Computed values

## tetragonal RbKHgO2 in I4mm, No. 107, uniaxial strain ∥ [001]: -2.4%
PBE0@PBE results
theoretical bandgap: 4.38 eV

## orthorhombic Pb2Si in Imm2, No. 44, uniaxially strained by +1.5% along [100], zero transverse strain
LAK results
theoretical bandgap: 0.00 eV

## cubic Nb4C3N in Pm-3m, No. 221, with the lattice vectors of V4C3N
GGA-PBEsol results
theoretical bandgap: 0.00 eV

## ScV2N2Br in P-6m2
optB88-vdW results
theoretical bandgap: 0.00 eV